DFT results

We ran r²SCAN on Hf2TiN4 (P4122) and found that its calculated energy band gap is 0.8 eV.

When the Ti3BO(031) surface (Pnma) is calculated with r²SCAN, the E_vac − E_F is 3.9 eV.

We ran r²SCAN on BaSrBi2OSe4 (P21/m) and found that its density ρ is 5.94 g/cm³ and its cohesive energy is 3.87 eV/atom.

We ran r²SCAN+rVV10 on ScSbF6 (Imm2) and found that its calculated minimum direct energy gap is 5.35 eV.

We ran r²SCAN+rVV10 on the (001) surface of Ag3SbS4 (I-42m) and found that its γ_surf is 0.4 J/m^2.

We ran r²SCAN on Tl5PbSi3 (P-3m1) and found that its atomic volume is 28 Å³ per atom.

When Y2CoNi9 (Imm2) is calculated with r²SCAN, the density ρ is 7.94 g/cm³, the cohesive energy is 4.82 eV/atom and the DOS at the Fermi level is 0.778 per eV per atom.

When Bi4O5S (Aea2) is calculated with r²SCAN+rVV10, the E_f is -1.2 eV/atom.

We ran r²SCAN on Tl2Bi2Te (R-3m) and found that its total magnetic moment per atom is 0.0 μB per atom.

When CaNiSnN2 (P21/m) is calculated with r²SCAN, the atomic volume is 13 Å³ per atom.

When AlRuO4 (P2/c) is calculated with r²SCAN, the density ρ is 5.52 g/cm³, the decomposition energy (negative if stable) is 33 meV/atom and the cohesive energy is 5.50 eV/atom.

When In2NbO5 (Pc) is calculated with r²SCAN, the E_f is -2.2 eV/atom.

When Li8V5S14 (P21/m) (double counting: fixed, bands: pbesol, kelvin: 600) is calculated with PBEsol+DMFT at 600 K with a fixed double counting, the magnetic-ion PDOS normalized to the total DOS at the poorer DMFT gap edge (0 when the gap is absent or determined by a wide band) is 0.00 %.

We ran r²SCAN+U on Cu3VO4 (I-42m) and found that its E_f is -1.3 eV/atom.

When Bi4Fe2O9 (Pc) is calculated with r²SCAN+U, the E_f is -1.4 eV/atom.

When CaHgGe (Pnma) is calculated with r²SCAN+rVV10, the B_0 is 59 GPa.